## quartz (silicon(IV) oxide) (space group P3221, no. 154), substitutional Al impurity at the Si site complexed with a substitutional Sn impurity at the Si site, charge +1, spin 1, about C1 symmetry, nucleus: Sn with 4 O at 1.87 to 2.05 Å, part of the defect, 2.05 Å from the atom with the most spin
HSE results
remark: HSE06, which gave the structure, may spread the hole too far; the isotropic part lacks core polarization
tin-119 hyperfine tensor eigenvalue with the smallest absolute value: 77.1 MHz
intermediate-magnitude principal value of the ¹¹⁹Sn hyperfine tensor: 79.4 MHz
largest-magnitude ¹¹⁹Sn A-tensor principal component: 91.9 MHz